Calculations on tsumoite (BiTe) (under biaxial strain of -1.5% in the (0001) plane) with PBE+D3(BJ) yield an E_strained − E_unstrained of 3.286 meV per atom and an average in-plane stress (σxx + σyy)/2 (tensile > 0) of -1.006 GPa. Calculations on ψ-Au3In2 (under biaxial strain of +2% in the (0001) plane) with MACE-MPA-0 (machine-learned potential) yield an E_strained − E_unstrained of 5.468 meV per atom and an average in-plane stress (σxx + σyy)/2 (tensile > 0) of 1.962 GPa. With MACE-MPA-0 (machine-learned potential), we obtain for InGa2Al3N6 (space group P3m1, no. 156) (under biaxial strain of -2.4% in the (11-20) plane) an E_strained − E_unstrained of 13.84 meV per atom and an average in-plane stress (σxx + σyy)/2 (tensile > 0) of -7.782 GPa. Calculations on Ga5As4Sb (space group R3m) (-2% biaxial strain in the (10-10) plane) with PBE yield an E_strained − E_unstrained of 7.989 meV per atom and an average in-plane stress (σxx + σyy)/2 (tensile > 0) of -2.541 GPa. Calculations on MgSnCSe (space group R3m, no. 160) (uniaxial strain ∥ [11-20]: -0.8%) with MACE-MPA-0 (machine-learned potential) yield an E_strained − E_unstrained of 0.367 meV per atom and a uniaxial tensile stress (negative in compression) of -0.679 GPa. Calculations on MoSSe (space group P-6m2, no. 187) (under biaxial strain of +0.8% in the (0001) plane) with GFN1-xTB (tight binding) (remark: doubtful: it relaxed to a cell whose proportions differ from the given one's by over 8%) yield an E_strained − E_unstrained of 1.281 meV per atom and an average in-plane stress (σxx + σyy)/2 (tensile > 0) of 1.321 GPa. With PET-OMat-S (machine-learned potential), we obtain for tetragonal HfO2 (shear strain of +1.5% between the [001] and [100] directions) an E_strained − E_unstrained of 0.079 meV per atom and a tangential stress of 0.163 GPa. Calculations on a two-dimensional structure of Zr2P2ClBr (biaxial in-plane strain ε = +1%) with PET-OMat-S (machine-learned potential) yield an E_strained − E_unstrained of 0.820 meV per atom and an avg. in-plane σ2D (tension > 0) of 0.565 N/m.